BEEF-vdW run on V3O7 (Pmmn), neutral Li interstitial (Li_{i}), 40-atom cell finished: net magnetic moment of the simulation cell (spin only) = 5 μ_B, largest local spin magnetic moment μ_spin = 0.615 μ_B
DFT (r2SCAN) run on Ba5Co5O14 (P-3m1), S atom occupying an O lattice site (S_{O}) (site 1 of 3), 1 in 14 finished: net magnetic moment of the simulation cell (spin only) = 11 μ_B, largest local spin magnetic moment μ_spin = 2.903 μ_B
r2SCAN+D3(BJ) run on WAlO4 (C2/m), Mg atom occupying a W lattice site (Mg_{W}), 25% Mg (remark: doubtful) finished: net magnetic moment of the simulation cell (spin only) = 0.498 μ_B, largest local spin magnetic moment μ_spin = 0.087 μ_B
mBJ run on zincblende BeSe, Ge atom occupying a Se lattice site (Ge_{Se}), 1 in 27 finished: net magnetic moment of the simulation cell (spin only) = 2 μ_B, largest local spin magnetic moment μ_spin = 0.637 μ_B
hybrid DFT (HSE06) run on Ba5Ta4O15 (P-3m1), Na substituting for Ba (site 1 of 3), 1 in 5 (remark: doubtful) finished: net magnetic moment of the simulation cell (spin only) = 1 μ_B
DFT (r2SCAN) run on α-Si3N4, Cd atom occupying a Si lattice site (Cd_{Si}) (site 2 of 2), 1 in 12 (remark: doubtful: the moment doesn't fit the electron count, so bands are partly filled on this k-mesh) finished: net magnetic moment of the simulation cell (spin only) = 1.545 μ_B, largest local spin magnetic moment μ_spin = 0.394 μ_B
DFT (r2SCAN) run on Ba3SrTa2O9 (P-3m1), Ge atom occupying a Ta lattice site (Ge_{Ta}), 1 in 4 finished: net magnetic moment of the simulation cell (spin only) = 1 μ_B, largest local spin magnetic moment μ_spin = 0.245 μ_B
DFT (r2SCAN) run on ilmenite CdSnO3 (R-3), N atom occupying an O lattice site (N_{O}), 1 in 24 finished: net magnetic moment of the simulation cell (spin only) = 1 μ_B, largest local spin magnetic moment μ_spin = 0.722 μ_B
r2SCAN+rVV10 run on MnTiF6 (Fm-3m), neutral vacancy on the Ti sublattice (V_{Ti}), 32-atom cell finished: net magnetic moment of the simulation cell (spin only) = 16 μ_B, largest local spin magnetic moment μ_spin = 4.122 μ_B
r2SCAN+rVV10 run on Ca3Al3Si2TaO14 (P321), Ge atom occupying an Al lattice site (Ge_{Al}), 1 in 9 finished: net magnetic moment of the simulation cell (spin only) = 1 μ_B, largest local spin magnetic moment μ_spin = 0.190 μ_B
ωB97X run on Ca2CdO3 (P-3m1), Cl atom occupying an O lattice site (Cl_{O}) (next to 3 Ca and 3 Cd), 1 in 12 (remark: doubtful) finished: net magnetic moment of the simulation cell (spin only) = 0.500 μ_B, largest local spin magnetic moment μ_spin = 0.062 μ_B
RS-DDH run on ordered Na0.5Li0.5SnBr3 (R3), Bi atom occupying a Sn lattice site (Bi_{Sn}) (site 1 of 2), 1 in 6 finished: net magnetic moment of the simulation cell (spin only) = 1 μ_B, largest local spin magnetic moment μ_spin = 0.406 μ_B